Formula; Space group; Method; Bulk modulus B [GPa]
Sr3In2Si4; No. 12; r2SCAN meta-GGA; 49
Ag2CdSiSe2S2; No. 42; r2SCAN meta-GGA; 58
C20H28N4NiO14; No. 2; r²SCAN+rVV10; 25
CaLaPdPt; No. 38; r2SCAN meta-GGA; 70
LaCuAu4Al2; R-3m; r2SCAN meta-GGA; 110
Cu3TiTe4; P-43m; r²SCAN+rVV10; 35
MnGaGe; P4/nmm; r2SCAN meta-GGA; 76
LaZn2AlSi; Imm2; r2SCAN meta-GGA; 85
CaYPt2In4; No. 38; r2SCAN meta-GGA; 88
La2SbP; No. 166; r²SCAN+rVV10; 66
Sb2(SO4)3; P21/c; r2SCAN meta-GGA; 26
Mg3In4Sn; No. 12; r2SCAN meta-GGA; 47